DFT-HSE06 predicts that an In(Sn)-N(O) pair in cassiterite (tin dioxide) (charge +3, spin 1/2, about C1 symmetry, nucleus: Sn with 6 O at 2.00 to 2.24 Å, 3.16 Å from the atom with the most spin) (remark: the isotropic part lacks core polarization) has a smallest-magnitude principal value of the ¹¹⁹Sn hyperfine tensor of -177 MHz, a ¹¹⁹Sn hyperfine A-tensor eigenvalue with the second-largest absolute value of -178 MHz and a largest-magnitude ¹¹⁹Sn A-tensor principal component of -228 MHz.